With r2SCAN+rVV10 + transition-state theory with a kT/h prefactor, we obtain for a Si3≡Si• dangling bond near the HfO<sub>2</sub>/Si(001) interface (0.7 Å into the Si from interface 2, the lower (001) face of Si against HfO2, total charge 0, reaction: Si• + HF → Si-F + H) (remark: one path at one site in one model; the released atom ends up bonded, not free; more than one step, with one saddle converged; a carrier stays in the bands, so the reacting atoms have another charge; not checked against measurements) a base-10 logarithm of the reverse rate constant (s⁻¹) including zero-point energy at 125 °C of 2.3 and a base-10 logarithm of the reverse rate constant (s⁻¹) including zero-point energy at 400 °C of 6.9.